Computed values

We ran HSE06 hybrid DFT on Cu1 In2 Sn2 in Fmm2 and found that its computed band gap is 0.0 eV.
We ran HSE06 hybrid DFT on D03 Fe₃Ga (pressurized to 6 GPa) and found that its computed band gap is 0.0 eV.
We ran optB88-vdW on Ba2 F2 Fe2 O1 Se2 in I4/mmm and found that its computed band gap is 0.0 eV.
We ran HSE06 hybrid DFT on K2BaS2 in I4/mmm and found that its computed band gap is 3.0 eV.
When Cu1 Nb1 Ru1 in P6₃/mmc (at the lattice parameters of NbRuIr) is calculated with r2SCAN meta-GGA, the computed band gap is 0.0 eV.
When Mg2CdZn2O5 in R-3m (-0.75% uniaxial strain along [1-100]) is calculated with HSE06 hybrid DFT, the computed band gap is 3.2 eV.
When C2 N2 Nb1 W3 in Pmm2 is calculated with r2SCAN meta-GGA, the computed band gap is 0.0 eV.
When Cu5 Ni1 Sn2 in I4/mmm is calculated with MS2, the computed band gap is 0.0 eV.
We ran HSE06 hybrid DFT on ordered In₀.₅Al₀.₅ in Cmcm and found that its computed band gap is 0.0 eV.
We ran HSE06 hybrid DFT on Cd1 S2 Sn1 in P4/mmm and found that its computed band gap is 0.0 eV.
When Fr2LuAgI3Br3 in Fmm2 is calculated with r2SCAN meta-GGA, the computed band gap is 2.9 eV.
Experimentally, S2 Zr1 (P-3m1) has a band gap of 1.82 eV. When S2 Zr1 in Fd3̄m is calculated with r2SCAN meta-GGA, the computed band gap is 0.8 eV.
When O3 Si1 Sn1 in R3̄ is calculated with HSE06 hybrid DFT, the computed band gap is 2.8 eV.
When ordered In₀.₅Al₀.₅Sb in C222 (at the lattice parameters of InGaSb₂) is calculated with GGA-PBEsol, the computed band gap is 0.0 eV.
We ran GGA-PBEsol on Sr2Au2BiSb in P-4m2 and found that its computed band gap is 0.0 eV.
When K2InBiCl6 in R3 is calculated with HSE06 hybrid DFT, the computed band gap is 3.1 eV.
We ran optB88-vdW on In1 Nb1 Ti2 in Cmmm and found that its computed band gap is 0.0 eV.
We ran rMGGAC on At2 Mg1 in P4₂/nmc and found that its computed band gap is 3.6 eV.
We ran HSE06 hybrid DFT on Be1 Cd1 O2 in I4̄2d (pressurized to 4.5 GPa) and found that its computed band gap is 3.0 eV.
We ran HSEsol on LaRu in P63/mmc and found that its computed band gap is 0.0 eV.
We ran rVV10 on Pt1 S4 Se2 V2 in C2/m (at the lattice parameters of PtNb₂S₄Se₂) and found that its computed band gap is 0.0 eV.
When ordered Ta₁.₅Nb₀.₅Ru in Amm2 is calculated with HSE06 hybrid DFT, the computed band gap is 0.0 eV.
When Al2 Si1 Te1 in I4̄2d is calculated with DD-r2SCANH, the computed band gap is 1.7 eV.
When As1 Ir2 Sb1 Se2 in P2₁ (uniaxial ε_[001] = -2.25%, ε⊥ = 0) is calculated with HSE06 hybrid DFT, the computed band gap is 1.8 eV.